formula	space group	system	method	remark	relative energy vs. Cm ordering [meV per atom]
ordered Ga0.5Al0.5As	No. 1	chemically ordered, P1	PBEsol	doubtful: it relaxed to a cell whose proportions differ from the given one's by over 8%	0.012
BiGe2SbTe5	No. 1	P1-type order, 56% pairs of dissimilar atoms	r2SCAN	doubtful: it includes the strain energy of another functional's geometry	-5.411
HfO7TiY2	No. 12	C2/m-type order, 0% pairs of dissimilar atoms	HSEsol	doubtful: it includes the strain energy of another functional's geometry	11.27